compound	space group	theory	remark	net magnetic moment μ [Bohr magnetons per atom]
Ca₂AlTiO₅	Ima2	DFT (r2SCAN)	the magnetic order is undecided	0.11
La2Pt2Bi	P4/mbm	DFT (r2SCAN)	-	0.00
CuZn$_{7}$Ni$_{8}$O$_{16}$	C2/m, no. 12	r2SCAN+U	-	0.00
La$_{4}$Mg	I4/mmm, no. 139	r2SCAN+rVV10	-	0.12
In$_{31}$OsTe$_{16}$S$_{32}$	Cm, no. 8	r2SCAN+rVV10	the magnetic order is undecided	0.01
BaNi$_{2}$Zn$_{9}$	I4$_{1}$/amd, no. 141	r2SCAN+rVV10	-	0.00
LaOs$_{2}$Si$_{2}$	I4/mmm, no. 139	DFT (r2SCAN)	-	0.00
LiNbO3-type FeScO$_{3}$	-	hybrid DFT (HSE06)	-	0.00